Computed values

We ran r²SCAN+D4 on CaCdSi2N4 in I-4 (remark: without LO-TO splitting) and found that its ω_max(Γ) is 937 cm^-1.

When monoclinic Bi1 Ga1 Ge2 Se5 in Cm, No. 8 is calculated with r²SCAN, the hole effective mass m_h* harmonically averaged over directions is 0.495 m_0.

When tetragonal Hf2Sb (hafnium antimonide) in I4/mmm, No. 139 is calculated with r²SCAN+SOC, the formation energy is -0.5 eV per atom.

When orthorhombic Mg3 Pb1 Se2 Te2 in Amm2, No. 38 is calculated with GGA-PBEsol, the calculated bandgap energy is 1.7 eV.

We ran HSE on tetragonal intermetallic Nb7Au in P4/mmm, No. 123 and found that its mean atomic volume is 18 A^3/atom.

We ran HSE on Ca4ZnIn in P4/mmm and found that its D(E) averaged from about 0.2 eV below to about 0.2 eV above E_F is 0.709 states/eV per atom.

We ran r²SCAN+D3(BJ) on elpasolite Rb2NaInF6 and found that its calculated bandgap energy is 6.6 eV.

When VCu2Zn in P4/mmm is calculated with HSE, the calculated bandgap energy is 0.0 eV.